Simulation summary

LDA predicts that SnSi3C2Ge2 (space group P3m1) (-2% biaxial strain in the (0001) plane) has an electronic density of states near the Fermi level (within about 0.4 eV) of 0.162 states/eV per atom, an E_strained − E_unstrained of 10.35 meV per atom and a half-trace of the in-plane stress tensor (compression negative) of -5.006 GPa. PBEsol predicts that WMoRuO9 (space group P4mm) has an electronic density of states near the Fermi level (within about 0.4 eV) of 0.301 states/eV per atom. LDA gives ZrTi2N3 (space group C2/c) an electronic density of states near the Fermi level (within about 0.4 eV) of 0.436 states/eV per atom. LDA gives ScVZn2 (space group P4/mmm) (spin-paired calculation) an electronic density of states near the Fermi level (within about 0.4 eV) of 0.925 states/eV per atom and an energy difference E − EFM (reference initialized as FM) of -0.05 meV per V atom. r²SCAN predicts that Mg14CuMnO16 (space group P4/mmm) (under biaxial strain of -1.6% in the (001) plane) has an electronic density of states near the Fermi level (within about 0.4 eV) of 0.081 states/eV per atom, a spin polarization P close to the Fermi level of 22.62 % and a highest spin magnetic moment among all atomic sites of 3.819 μ_B. PBE predicts that Sn5Si9 (space group R3m) ([11-20] axis strained uniaxially by -1.2%) has an electronic density of states near the Fermi level (within about 0.4 eV) of 0.072 states/eV per atom, an E_strained − E_unstrained of 1.191 meV per atom and a uniaxial stress σ (positive in tension) of -1.212 GPa. PBE predicts that Co3Ni3Sn4S4 (space group Cm) (under biaxial strain of +1.6% in the (001) plane) has an electronic density of states near the Fermi level (within about 0.4 eV) of 0.644 states/eV per atom. r²SCAN gives RuPtCo4Si6 (space group I-42m) an electronic density of states near the Fermi level (within about 0.4 eV) of 0.613 states/eV per atom. rev-vdW-DF2 predicts that ordered VW0.5Mo0.5O4 (space group P-6m2) has an electronic density of states near the Fermi level (within about 0.4 eV) of 0.273 states/eV per atom, a spin polarization P close to the Fermi level of -27.37 % and a highest spin magnetic moment among all atomic sites of 0.518 μ_B. r2SCAN+rVV10 gives ordered CoGe0.25Si0.75 (space group P21) ([010] axis strained uniaxially by +3.6%) an electronic density of states near the Fermi level (within about 0.4 eV) of 0.465 states/eV per atom. PBE predicts that Hf4CNS2 (space group P312) (remark: doubtful) has an electronic density of states near the Fermi level (within about 0.4 eV) of 0.327 states/eV per atom. PBEsol gives NbWMo2S8 (space group Pmm2) (at 1.5 GPa) (remark: doubtful) an electronic density of states near the Fermi level (within about 0.4 eV) of 0.237 states/eV per atom. WC predicts that ZrTa2N3 (space group C2/m) (P = 10 GPa) has an electronic density of states near the Fermi level (within about 0.4 eV) of 0.374 states/eV per atom. PBEsol predicts that RbTe2Se6 (space group R-3m) has an electronic density of states near the Fermi level (within about 0.4 eV) of 0.517 states/eV per atom. PBE predicts that TaCu5 (space group R-3c) has an electronic density of states near the Fermi level (within about 0.4 eV) of 0.506 states/eV per atom. PBE+SOC predicts that ordered W0.75Mo0.25 (space group C2/m) (R-3m atomic arrangement) has an electronic density of states near the Fermi level (within about 0.4 eV) of 0.517 states/eV per atom.